Simulation summary

thermal ALD cycle Ru(CO)₅/purge/O₃/purge/H₂/purge for Ru growth on Ru(0001), doses: 10 Pa for 2 s then 100 Pa for 10 s then 100 Pa for 10 s, with 5 s purges by a mean-field microkinetic model on optB88-vdW//rev-vdW-DF2 (worse than guessing on published processes) (remark: this model missed its lab check; the model has no sink for the precursor's carbon, so any that stays limits growth; unlimited, CVD-like growth from an endless supply of gas, with solid C favoured) → net Ru growth per cycle at 300 °C 140000 atoms/nm², net Ru growth per cycle at 400 °C 130000 atoms/nm²
thermal ALD of RuSi on Ru/Si-terminated CsCl-type RuSi(110) from Ru(acac)2(CO)2, then SiH4, then H2, doses: 10 Pa for 2 s then 100 Pa for 10 s then 100 Pa for 10 s, with 5 s purges, acac: acetylacetonate by a mean-field microkinetic model on optB88-vdW//rev-vdW-DF2 (worse than guessing on published processes) (remark: this model missed its lab check; the model has no sink for the precursor's carbon, so any that stays limits growth; saturation is unsure, as dense layers rebuild the surface; self-limited growth, off the film's composition, with solid SiO2 favoured) → net Ru growth per cycle at 400 °C 0.17 atoms/nm², net Si growth per cycle at 400 °C 0.25 atoms/nm²